Calculated properties

ωB97M-V//ωB97X-D3(BJ) predicts that the gas-phase dissociation SbOCl2⁺ (rearranged) → SbCl2⁺ + O (remark: not checked against measurements) has a dissociation energy at 0 K of 1.99 eV.

r²SCAN ΔSCF on r²SCAN+rVV10 geometries gives a surface Hf atom (bonded to 6 O, and to S of the adsorbate; 3.3 Å below the adsorbate-free surface's top heavy atom) beside intact adsorbed EtSH on amorphous HfO2 with 6.7 OH per nm² (coverage 0.84 per nm²) (remark: its lab check passed, but had no case like this; one small patch, and a learned potential made the glass; its calibration, in a metal, may not carry over; less sure for a transition metal in a compound) a core-level Hf 4f7/2 binding energy (from the vacuum level of the adsorbate-free surface, calibrated to one measured line) of 20.74 eV.